First-principles data

ZnSi2PN5 [Cm, #8], (110) face
functional: DFT-r2SCAN
remark: may be polar
E_surf: 2.10 J m-2